Simulation summary

optB88-vdW predicts that CoW (R-3m) has a net spin moment of 0.25 μB/atom. GGA-PBEsol gives a neutral silicon vacancy defect (Vac_Si) in C3SiZr4 (P63/mmc) (relative to the pure elements, supercell of 64 atoms) (remark: doubtful) a formation energy of 2.23 eV. GGA-PBEsol gives the PdRh2 (0001) surface (P-3m1) (13.2 Å thick film) a WF of 5.41 eV. PBEsol+DMFT predicts that a neutral manganese vacancy defect (Vac_Mn) (site 3 of 3) in Mn3O8Te (P2) (24-atom supercell) has a long-time d-shell moment in the paramagnet (maximum over sites) of 2.982 μ_B and a largest instantaneous d-shell moment m_inst of 3.168 μ_B. HSE gives a thin film exposing the (100) face of FeGeRh2 (film thickness ~8 Å, plane indexed on the ordered lattice, Ru replacing the outermost Fe atoms) a calculated energy gap of 0.00 eV. HISS gives the As2BaCrCu (100) surface (I-4m2) (6.1 Å thick film) (remark: doubtful: the cells may differ in a second way, such as a distortion that only some of them made, so their differences needn't come from the stated change) a WF of 3.39 eV. r²SCAN predicts that Ag substituting for V in B-V2O5 (C2/c) (1 in 8) has an energy of substitution of 11.23 eV. GGA-PBEsol predicts that the CoIr2 (101) surface (I4/mmm) (10.3 Å thick film) has a N(E) within ~0.2 eV of E_F of 1.380 states/eV per atom, a spin polarization near E_F of -10.45 % and a maximum spin magnetic moment on a single atom of 1.367 μ_B. r²SCAN+D3(BJ)-ATM gives the barium metatantalate (110) surface (C2/m) (14.3 Å thick film) a surface energy σ of 0.82 J m⁻². BEEF-vdW gives a phosphorus-for-sulfur substitution (P_S) (next to 3 Ba, 1 Ca and 2 Sr) in Ba2CaS4Sr (P2/m) (1/16 substitution) (remark: doubtful: differences from other cells or methods may come from unequal k-meshes, smearings or other settings) a maximum spin magnetic moment on a single atom of 0.316 μ_B. GGA-PBEsol gives an arsenic-for-sulfur substitution (As_S) in AgBaFS (P4/nmm) (1/8 substitution) (remark: doubtful) a total magnetic moment per cell of 0.333 μ_B and a maximum spin magnetic moment on a single atom of 0.085 μ_B. HSE gives the InMg5Rh4 (110) surface (P4/mmm) (4.4 Å thick film) a calculated energy gap of 0.00 eV.